Computed values

* AgIn5S8 (space group F-43m): r2SCAN elastic constant (C11) 87.4 GPa, elastic constant (C12) 65.2 GPa, elastic constant (C44) 35.4 GPa
* CoNiB (cobalt nickel boride) (space group Fdd2, #43): r2SCAN nearest neighbours (Co–B) 1.93 Å, nearest neighbours (Ni–B) 2.02 Å
* La3MgAlS7 (space group P63): r2SCAN with spin–orbit coupling valence split off energy 0.13 eV, valence spin splitting 3 meV, valence spin splitting coefficient α 0.10 eV Å, conduction spin splitting 0.00 meV
* C7H7IN2O3 (space group P-1, #2): r2SCAN with spin–orbit coupling valence spin splitting 0.00 meV, valence spin splitting coefficient α 0.00 eV Å, conduction spin splitting 0.00 meV, conduction spin splitting coefficient α 0.00 eV Å
* Rb2CuPu3O12 (rubidium copper plutonium oxide) (space group P-1, #2): r2SCAN mean electron effective mass 2.90 m_e
* FeVO3 (space group P21/c): r2SCAN+U shifted to the HSE06 gap refractive index at 589 nm (nearly perpendicular to the ab plane) 2.64, refractive index at 589 nm (along b) 2.74, refractive index at 589 nm (at 4° from a) 3.46
* MgRh2Al2 (space group P4/mbm): r2SCAN formation energy -0.86 eV/atom
* Ba5BiSbO2 (space group P4/mmm): r2SCAN+rVV10 distance to the next valence band 0.00 eV